First-principles data

## AuCu3Sn4 in P2/m, under 3 GPa
SCAN results
density of states within about 0.2 eV of the Fermi energy: 0.309 states/eV per atom

## SeTeW, ultrathin sheet, +1.2% in-plane biaxial strain
PBEsol results
IP: 4.90 eV

## WMoS4, sheet, +3.2% uniaxial strain along a shortest lattice vector
r²SCAN+rVV10 results
electron affinity χ: 4.43 eV

## ordered WS0.5Se1.5 in P-3m1, under 1 GPa
PBE+D3(BJ) results
lattice parameter a: 3.235 angstrom
c: 24.94 angstrom
volumetric mass density: 9.358 g cm⁻³
average nearest-neighbor distance ⟨dNN⟩: 2.489 angstrom
shortest center-to-vertex distance in the S coordination polyhedron: 2.416 angstrom
maximum distance from S to its first-shell neighbors: 2.416 angstrom

## Zr2CN in Pmmn
r²SCAN results
density of states within about 0.4 eV of the Fermi energy: 0.367 states/eV per atom
energy per atom referenced to the Pm atomic arrangement: 4.940 meV per atom

## Al2SbAs in P-4m2
LDA results
directionally averaged hole effective mass (harmonic mean): 0.196 m_0
modulus of rigidity (Hill average): 34.96 GPa
Hill Young's modulus EH: 88.95 GPa
elastic constant C11: 118.8 GPa
elastic constant C12: 27.59 GPa

## MoS2, sheet, +3% uniaxial strain along a shortest lattice vector
RPBE results
remark: without LO-TO splitting
maximum zone-center phonon frequency (no LO-TO splitting): 446 cm-1

## In5GaP6 in Cm
PBE results
volumetric mass density: 4.512 g cm⁻³
average nearest-neighbor distance ⟨dNN⟩: 2.498 angstrom
lattice parameter a: 7.203 angstrom
b: 12.48 angstrom
c: 7.202 angstrom
interaxial angle β in the conventional cell: 109.4 degrees

## InAlP2 in P-4m2, +0.8% biaxial strain in the (001) plane
PW91 results
atomic volume: 23.9 Å³/atom

## MgZnGeO4 in I212121
PBE results
maximum distance from Mg to its first-shell neighbors: 1.986 angstrom

## BInZr2 in P63/mmc
r²SCAN results
density of states within about 0.2 eV of the Fermi energy: 0.569 states/eV per atom

## ordered W0.5Mo0.5Te2 in P-6m2, +3% (0001) biaxial strain
HSE06 results
computed direct band gap: 1.153 eV

## Al4HfMgN6 in Cm
PET-OMAD-S (machine-learned potential) results
modulus of rigidity (Hill average): 86.44 GPa
Hill Young's modulus EH: 222.2 GPa
ν_VRH: 0.285
longitudinal sound speed in the polycrystalline material: 7.761 km/s
isotropic aggregate VS: 4.254 km/s
Debye characteristic temperature from elastic data: 626.7 K

## sodium lanthanum titanate in I-42m, -2.4% (100) biaxial strain
PBE results
computed direct band gap: 2.079 eV

## WSe2, sheet
PBE results
remark: doubtful
electron work function: 4.91 eV

## ordered ZnZr0.5Ti0.5O3 in R-3, ordered, space group R-3, 0% unlike pairs
PBE results
energy per atom referenced to the R3 atomic arrangement: 14.76 meV per atom